DFT results

We ran DFT-PBE on Al3As2PO12 (space group C2) (remark: doubtful: it includes the strain energy of another functional's geometry) and found that its formation energy referenced to the P3121 phases of AlAsO$_{4}$ and AlPO$_{4}$ is 0.870 meV per atom.